Simulation summary

| compound | symmetry | case | method | calculated direct band gap [eV] |
|---|---|---|---|---|
| rhombohedral ordered CdPbSe₀.₅Te₁.₅ | R3m | in the Cd₂Hg₂SeTe₃ lattice | GW (G0W0 from r2SCAN) | 1.492 |